With ωB97M-V//PBE0-D3(BJ), we obtain for the gas-phase reaction InH2(OMe) → InH + MeOH (remark: not checked against measurements) an enthalpy of activation, ΔH‡, at T = 298 K for one step of 186.1 kJ/mol, an activation Gibbs energy ΔG‡ at 298 K and 1 bar for a single step of 184 kJ/mol, an activation Gibbs energy ΔG‡ at 500 K and 1 bar for a single step of 183 kJ/mol and an activation Gibbs energy ΔG‡ at 700 K and 1 bar for a single step of 182 kJ/mol.
With harmonic transition-state theory on RPBE//rev-vdW-DF2, we obtain for SiH₂F₂* → SiH₂F* + F* on Ir(211) (remark: it probably has a faster way to split) a log10 of the reaction probability per incident gas molecule at 300 °C of -11.8.